First-principles data

| crystal | symmetry | system | functional | remark | substitution energy E_sub [eV] |
|---|---|---|---|---|---|
| WMo₃Se₅Te₃ | No. 6 | Bi(Te) (site 2 of 3), 1 out of 6 | rev-vdW-DF2 | doubtful: it includes the strain energy of another functional's geometry | 1.3 |